Crystal & System & Theory & Remark & Result \\
\hline
Co (single atom) / free-standing pristine 1L 1T-PtSe2 & - & r2SCAN+rVV10 & this method missed its lab check & binding energy (at its deepest site, against the free atom, positive if bound) 2.53 eV; energy relative to the free atom (at the transition state for passing through) -1.51 eV; energy relative to bulk Co (at its deepest site) 2.36 eV; energy relative to bulk Co (at the transition state for passing through) 3.38 eV \\
α-cristobalite SiO2(101) terminated by 4.9 non-geminal single silanol groups per nm² & reaction O-H* + Si(nPr)Cl3 → O-Si(nPr)Cl2* + HCl (first ligand exchange), in-plane supercell area 1.63 nm² & r2SCAN+rVV10 & - & Bader charge of the reacting O atom at the transition state -1.55 e; Bader charge of the reacting H atom at the transition state 0.66 e; Bader charge of the reacting Si atom at the transition state 2.95 e; Bader charge of the reacting Cl atom at the transition state -0.73 e \\
Rh(CH2CHCH)_ads → Rh_ads + CH2CHCH_ads step on the Al/Rh-terminated RhAl(110) surface & - & harmonic transition-state theory on r2SCAN+rVV10//rev-vdW-DF2 & the same calculation in rev-vdW-DF2 missed its lab check on barriers & log10 of the forward rate constant in s⁻¹ (200 °C) 3.3; log10 of the forward rate constant in s⁻¹ (300 °C) 5.1; log10 of the forward rate constant in s⁻¹ (400 °C) 6.3; log10 of the backward rate constant in s⁻¹ (300 °C, per site at unit coverages) 10.6 \\
gas-phase dissociation Mo(OMe)⁻ → Mo + OCH3⁻ & - & ωB97M-V//ωB97X-D3(BJ) & not checked against measurements & dissociation energy at 0 K 2.29 eV \\